At the r2SCAN meta-GGA level, CCl2La2Li (P-3m1, no. 164) shows a mass density of 4.70 g cm⁻³, a cohesive energy E_c of 4.80 eV per atom and a Fermi-level density of states of 0.254 per eV per atom.
According to r2SCAN meta-GGA, Al3B2LiO8 (Pmc2_1, no. 26) has a calculated energy gap of 7.45 eV.
At the r2SCAN meta-GGA level, Er8H8Li2S9 (R-3m, no. 166) shows a mass density of 6.98 g cm⁻³ and an E_hull (compound itself excluded from the hull) of 11 meV atom⁻¹.
According to GW (G₀W₀@r²SCAN), NaO3RbTi (Cmcm, no. 63) has a calculated energy gap of 6.26 eV.
According to DFT (PBE), Al2CaNi4 (P4_2/mnm, no. 136) has an atomic volume of 14.5 Å3/atom.
According to r²SCAN+U ΔSCF estimate, scaled to measurement, KBr (Pm-3m) has an estimated energy of the first 4f–5d absorption band of Eu²⁺ of 3.05 eV.
According to DFT (PBE), IrRh3 (Pmma, no. 51) has an atomic volume of 14.2 Å3/atom.
According to r2SCAN meta-GGA, LiNb3O4 (P-4m2, no. 115) has an atomic volume of 10.6 Å3/atom.
According to r2SCAN meta-GGA, a (11-20)-oriented AlLa3Mg3Ni2 surface (P-62m, no. 189) (spin-paired calculation) has a surface energy of 0.93 J m-2.
At the r2SCAN meta-GGA level, CaCsF7Hf (Imma, no. 74) shows a formation energy per atom of -3.91 eV per atom.
At the r²SCAN+rVV10 level, CoIrCl6 (C2/c) shows a total magnetic moment per atom of 0.00 μB/atom.
At the r²SCAN+rVV10, averaged at 300 K level, O4SiSn (Cmcm, no. 63) shows a mean hole effective mass m_h* of 1.66 m0.